Simulation summary

DFT-HSE06 predicts that MnCrNbO₆ (P312) has a computed bandgap of 2.05 eV.